| crystal | space group | method | enthalpy of mixing ΔH_mix from the P2/m end members K4HClBr2 and Rb4HClBr2 [meV/atom] |
|---|---|---|---|
| RbK7H2Cl2Br4 | Cm | HSE06 | 2.898 |